Calculated properties

[r2SCAN+rVV10] t-Hf0.5Zr0.5O2:Dy (P42/nmc) with 18.8% Dy on the cation sublattice and 4.69% charge-compensating V_O on the O sublattice, zero external stress, random alloy modelled by one Hf13Zr13Dy6O61 SQS (remark: the tetragonal cell is distorted, and is tetragonal only on average; nearer to cubic than to tetragonal): effective coordination number of dysprosium = 7.3, average first-shell bond length of Dy = 2.333 Å, effective coordination number of hafnium = 6.8, average first-shell bond length of Hf = 2.136 Å, effective coordination number of zirconium = 6.8, average first-shell bond length of Zr = 2.157 Å
[r2SCAN+rVV10] anatase TiO2 with 1 Dy for Ti and 1 F for O in 8 formula units, lowest arrangement found, stress-free, space group Cm (remark: not checked against measurements; the anatase cell is probably only metastable): Dy effective coordination number = 5.7, largest dysprosium shift from the ideal position = 0.04 Å, largest oxygen shift from the ideal position = 0.43 Å, largest fluorine shift from the ideal position = 0.68 Å